## amorphous InGaZnO4 (cooled at 3 K/ps), Zn atom (neighbours O at 1.96, 1.96, 2.00, 2.14 and 2.34 Å; nearest metal Ga at 2.80 Å; 3.02 Å from the defect) at interstitial H (charge +1; as a hydroxyl; nearest metals Zn at 2.4 Å, In at 2.7 Å, Zn at 2.9 Å, Ga at 3.0 Å and Zn at 3.0 Å)
r2SCAN results
remark: such values missed their lab check; a learned potential made the glass; includes a lasting rearrangement of the glass; the sign means little, as η is near 1
⁶⁷Zn quadrupolar coupling constant C_Q: -20.7 MHz
electric field gradient asymmetry parameter: 0.92